Calculated properties

Q: What does Ziman's formula (on r²SCAN's electron-phonon coupling, with PBEsol's spin-orbit correction) give for HfMg2N2 [P-3m1] (spin-orbit: if heavy)?
A: The d ln ρe-ph/dT at T = 300 K (r2SCAN, SOC-corrected where applicable) is 0.476 % per K.